Within transition-state theory on optB88-vdW//r2SCAN+rVV10, MoO2Cl2 adsorbed on a full inhibitor layer of HCOOH (bound by HCOOH + OH* → CHO2* + H2O; 4.1 per nm²) on amorphous SiO2 with 4.1 OH per nm² (1.45 nm² cell) (remark: not checked against measurements; one patch of a glass that a learned potential made; the slab has a lower form; with estimated vibrations) is found to have a molecular desorption activation energy from the local Arrhenius slope at 400 °C of 0.83 eV, a decadic logarithm of the molecular desorption rate constant in s⁻¹ at 250 °C of 8.4, a decadic logarithm of the molecular desorption rate constant in s⁻¹ at 400 °C of 10.2 and a decadic logarithm of the molecular desorption rate constant in s⁻¹ at 550 °C of 11.3.
Within transition-state theory on HSE06-D3(BJ)//r2SCAN+rVV10, RuO4 adsorbed on a full inhibitor layer of HCOOH (bound by HCOOH + NH2* → CHO2* + NH3; 4.3 per nm²), less one molecule per cell, on a-Si3N4 with 4.3 NH2/nm² and 4.3 NH/nm² (in-plane cell area 1.16 nm²) (remark: not checked against measurements; one patch of a glass that a learned potential made; the slab has a lower form; with estimated vibrations) is found to have a molecular desorption activation energy from the local Arrhenius slope at 250 °C of 0.50 eV, a decadic logarithm of the molecular desorption rate constant in s⁻¹ at 150 °C of 9.4, a decadic logarithm of the molecular desorption rate constant in s⁻¹ at 250 °C of 10.6 and a decadic logarithm of the molecular desorption rate constant in s⁻¹ at 350 °C of 11.4.